First-principles data

According to PBEsol, AuRhTe2 (space group R-3m) has a ΔHf of -0.17 eV per atom. At the r²SCAN level, Ga5P3As2 (space group Imm2, orthorhombic) shows a ΔHf of -0.49 eV per atom. At the r²SCAN level, YAg2GaS4 (space group I-4) shows a ΔHf of -1.02 eV per atom. According to LDA, Lu3AsS2 (space group P-3m1, trigonal) has a ΔHf of -1.91 eV per atom. According to HSE06, TaGa (space group Cmcm, orthorhombic) has a ΔHf of -0.30 eV per atom. According to RPA@r2SCAN, SiAsH (space group R3m, rhombohedral) has a ΔHf of -0.01 eV per atom. At the HSE06 level, Nb2Ru (space group I4/mmm, tetragonal) shows a ΔHf of -0.33 eV per atom. According to r2SCAN-L, Nb2Ru3Co (space group R-3m, rhombohedral) (remark: doubtful: it includes the strain energy of another functional's geometry) has a ΔHf of -0.05 eV per atom.